Calculated properties

Within PBEsol, triclinic MgGaAlSe$_2$STe (space group #1) is found to have a static dielectric constant κ of 9.